We ran PBE+D3(BJ) on a (11-20)-oriented surface of rhombohedral CsBiF<sub>6</sub> (R-3) (8.2 Å film) and found that its theoretical smallest direct gap is 2.845 eV.

When a (001)-oriented surface of tetragonal SnF<sub>2</sub> (P4<sub>1</sub>2<sub>1</sub>2) (15.0 Å film) is calculated with PBE0@PBE, the theoretical smallest direct gap is 5.192 eV.